DFT results

## monoclinic cadmium phosphide (CdP4) (P2_1/c, #14), (010) facet, 7.7 Å thick film
DFT (PBEsol) results
remark: doubtful: the cells may differ in a second way, such as a distortion that only some of them made, so their differences needn't come from the stated change
EA: 4.41 eV

## orthorhombic Ge2 N2 O1 (Cmc2_1, #36), (010) facet, 11.6 Å thick film
HSE06@PBE results
EA: 4.44 eV